PBEsol run on Al4CuRu (C2/m, monoclinic) finished: energy of formation = -0.36 eV per atom